DFT results

* Cd2Pb3Te5 [C2/m], In substitutional on Cd, 16.7% In: PBEsol unit-cell parameter a 14.70 angstrom, length of lattice vector b 4.432 angstrom, lattice constant c 10.86 angstrom, mean dopant-site bond length (CN = 6) 3.091 angstrom, relative change in volume per atom 0.500 %
* W3MoSe8 [Pmm2], neutral Mo-on-Se antisite (site 1 of 4), 24-atom cell, from the pure elements: rev-vdW-DF2 energy of formation 4.97 eV
* Zr2Si [I4/mcm], (101) surface, 4.1 Å film: PBEsol electronic density of states near the Fermi level (within about 0.2 eV) 1.059 states/eV per atom
* (11-20)-oriented In5P2AsSb2 surface [R3m], 6.5 Å film: MACE-MPA-0+D3(BJ) (machine-learned potential) surface formation energy 0.61 J/m2
* Hf3TiN4 [Cmmm], W substituting for Hf (site 1 of 2), 16.7% W: PBE electronic density of states near the Fermi level (within about 0.4 eV) 0.346 states/eV per atom
* BiSbTe3 [R3m]: LDA Voigt–Reuss–Hill shear modulus 25.45 GPa, VRH Young's modulus 63.39 GPa, single-crystal elastic constant C11 83.19 GPa, single-crystal elastic constant C12 21.42 GPa, single-crystal elastic constant C13 29.33 GPa, single-crystal elastic constant C33 52.53 GPa
* W2NbCN2 [C2]: revPBE electronic density of states near the Fermi level (within about 0.4 eV) 0.276 states/eV per atom
* Zn2HgCd2S5 [R3m]: Stillinger-Weber (force field) atomic volume 22.7 A^3/atom